Computed values

r²SCAN predicts that AgZn2GaS4 (I-42m) has a net magnetization of 0.00 μB/atom. r2SCANh gives Ca8BiIn15O32 (R-3m) a net magnetization of 0.00 μB/atom. r²SCAN predicts that the (411) facet of Co5Ni4 (I4/mmm) has a surface energy σ of 2.54 J/m². G₀W₀@r2SCAN gives Li2ZnSnSe4 (Pc) (start: r²SCAN) a lowest direct Eg^QP (G0W0 from r2SCAN) of 3.13 eV and a r2SCAN-based G0W0 direct–fundamental gap difference of 0.00 eV. In experiments on it, the band gap is 2.0 eV (monoclinic). r2SCAN+rVV10 gives the (100) facet of Ba3ZnON2 (P4/mmm) a surface energy σ of 0.68 J/m². r²SCAN predicts that the (21-31) facet of Y6VO12 (R-3) has a surface energy σ of 0.67 J/m². r2SCANh gives MgSn7Nb8O28 (C2) a volume per atom of 14.2 A^3/atom. HSE06 gives Sr3Fe2O5 (Immm) a computed electronic band gap of 2.04 eV.